DFT results

La2BiO2 (I4/mmm) by r2SCAN meta-GGA -> volume per atom 24 Å³/atom
barium lead titanium oxide BaPbTi2O6 (R3m) by r2SCAN meta-GGA -> volumetric mass density 6.97 g/cm^3, signed distance to the hull of all other phases (positive above) 8 meV per atom, cohesive energy of the solid 6.09 eV atom⁻¹
cobalt monogermanide (P-62m), start: r²SCAN by G0W0@r²SCAN -> quasiparticle residue ZF at the Fermi surface in G₀W₀ starting from r2SCAN 0.63, reduction in band dispersion at EF by G₀W₀ corrections to r²SCAN 14 %, G0W0 occupied bandwidth (r2SCAN starting point) 13.70 eV
NiFe2AlTe2 (P63/mmc) by r2SCAN meta-GGA -> incompressibility 36 GPa
Mn5Ti3Ge2O20 (P2/m) by r²SCAN+U -> calculated Eg 1.2 eV
magnesium cadmium zirconium nitride MgCdZr8N12 (P2/m) by r2SCAN meta-GGA -> volumetric mass density 5.94 g/cm^3, cohesive energy of the solid 6.39 eV atom⁻¹
LiCrO2 (Pnma) by HSE06 hybrid DFT -> calculated Eg 4.8 eV
Nb4O3N (Pm-3m), double counting: following, kelvin: 600 by r²SCAN+DMFT at 600 K, paramagnetic -> DMFT-calculated electronic gap of the paramagnet 0.0 eV, DMFT mass enhancement 1/Z 1.22, largest long-lived local moment of the paramagnet along a single axis from dynamical mean-field theory 0.22 μB
TiNb2 (P21/m) by r2SCAN meta-GGA -> r2SCAN Fermi-surface spread of the superconducting gap Δk, including any spin-orbit correction 29 %, clean-limit λL (r2SCAN, SOC-corrected where applicable) 76 nm, intrinsic coherence length ξ0 (r²SCAN, SOC-corrected where applicable) 12 nm, λep⟨(ħω)²⟩ in r²SCAN, including any correction for spin–orbit coupling 340 meV², logarithmic moment ω_log of the Eliashberg spectral function at the r2SCAN level, after any spin-orbit correction 13.2 meV
AuPS4 (P-1) by HSE06 with spin-orbit coupling -> HSE06 VBM valley splitting 0.000 meV, HSE06 Rashba fraction of the CBM spin texture 0.00 %, Rashba character of the spin texture around the valence band maximum in HSE06 0.00 %
lutetium bismuth molybdenum oxide Lu3BiMo2O12 (P2/c), (100) facet by r²SCAN+U -> E_surf 0.6 J m-2
wurtzite beryllium monoxide (P63mc) by r2SCAN meta-GGA -> dh 0.1 pC/N, minimum principal piezoelectric strain coefficient for a field along the polar axis -0.4 pC/N, maximum shear piezoelectric coefficient 0.8 pC/N, max. thickness-shear k² 0.2 %, clamped-film sensing figure of merit 3.1 GV/m
Mn-Co-Ga compound MnCo2Ga4 (P4/mmm) by r2SCAN meta-GGA (remark: the magnetic order is undecided) -> site magnetic moment (max.) 3.10 μB, magnetisation μ0M 0.00 T, absolute value of the spin polarization at EF 0.00 %, energy change from FM to the most stable non-FM ordering -2 meV per magnetic atom
barium strontium oxide BaSr5O6 (P4/mmm), temperature: 300 by Boltzmann equation in PET-MAD, on a structure that the potential relaxed and DFT didn't -> mode-averaged relative phonon linewidth ⟨Γ/ω⟩ (MLFF + BTE, 300 K) 8.12 %
tetragonal zinc(II) fluoride, temperature: 900, bands: hse06, carriers: holes, doping: 19 by phonons at Γ and the response to a field (r²SCAN) -> ε_static as supplied to AMSET 7.6, effective polar optical phonon energy 51 meV
hafnium silicon telluride (P4/nmm) by r²SCAN+rVV10 -> incompressibility 54 GPa